DFT results

formula & case & functional & effective coordination number of Al & mean bond length of Al [Å] & effective coordination number of Sc & mean bond length of Sc [Å] & effective coordination number of Ti & mean bond length of Ti [Å] \\
\hline
Al$_{0.67}$Sc$_{0.33}$N in the zinc blende structure with titanium occupying 2.08% of the cation sites and carbon 2.08% of the anion sites & stress-free, one quasi-random Al31Sc16TiCN47 cell & r2SCAN+rVV10 & 4.0 & 1.914 & 4.0 & 2.075 & 4.0 & 1.946 \\